DFT results

According to r2SCAN on r2SCAN+rVV10 geometries, a B atom (bonded to 3 F, and to O of the surface) of intact adsorbed BF3 on OH-terminated α-quartz SiO2(0001) with 9.7 OH nm⁻² as geminal silanols (areal coverage of 0.70 per square nanometer) has a B Bader charge (ground state) of 2.46 e, a B Bader charge (core-hole state, incl. hole charge) of 2.34 e and an adsorbate Bader electron gain in the core-hole state (overstates charge transfer) of 0.37.
According to DFT-r2SCAN, the B-H pair (B_{Ge}–H_{i}) in Ge (germanium) (at the measured lattice, charge 0, atom: B with 1 H at 1.31 Å and 3 Ge at 2.12 to 2.13 Å, part of the defect) has a net Bader charge on B in the ground state of 0.08 e.
According to r2SCAN (VASP), Si-site B substitution at the I3 (T2) fault lying in the (0001) plane of Si (silicon) (P63/mmc) (in the q = -1 charge state) has a Bader charge of B at the site nearest the fault plane of -1.2 e, a distance from B on the site closest to the fault plane to its nearest Si neighbor of 2.075 Å, an off-center displacement of B at the site closest to the fault plane of 0.01 Å, a net atomic charge of B from Bader analysis, far from the fault of -1.2 e, a shortest nearest-neighbour distance d(B–Si) at a site remote from the fault of 2.076 Å and an off-site shift Δr(B) at a site remote from the fault of 0.00 Å.
According to r2SCAN on r2SCAN+rVV10 geometries, a B atom (in B2H6; bonded to 4 H) of reacted B2H6 (rearranged) on monoclinic HfO2(-111) hydroxylated to 2.3 bridged and 2.3 terminal OH groups/nm² (areal coverage of 0.76 per square nanometer) (remark: other products may be lower) has a B Bader charge (ground state) of 1.77 e, a B Bader charge (core-hole state, incl. hole charge) of 0.03 e and an adsorbate Bader electron gain in the core-hole state (overstates charge transfer) of 0.20.
At the r2SCAN on r2SCAN+rVV10 geometries level, a B atom (in BCl2; bonded to 2 Cl, and to N of the surface) of the adsorbed product of the step N-H* + BCl3 → N-BCl2* + HCl on (0001) surface of β-Si3N4 with NH2 and NH coverages of 6.0 and 6.0 nm⁻² (areal coverage of 0.67 per square nanometer) (remark: the product may have lower forms; less sure, as electrons probably drifted into a level that the hole pulls down) shows a B Bader charge (core-hole state, incl. hole charge) of 0.97 e and an adsorbate Bader electron gain in the core-hole state (overstates charge transfer) of 0.82.
At the r2SCAN on r2SCAN+rVV10 geometries level, a B atom (in B2H6; bonded to 4 H) of reacted B2H6 (rearranged) on amorphous Al2O3 with 7.2 OH per nm² (coverage 0.90 per nm²) (remark: one small patch, and a learned potential made the glass; the surface is metastable, as it has a lower form; other products may be lower) shows a B Bader charge (ground state) of 1.75 e, a B Bader charge (core-hole state, incl. hole charge) of -0.04 e and an adsorbate Bader electron gain in the core-hole state (overstates charge transfer) of 0.14.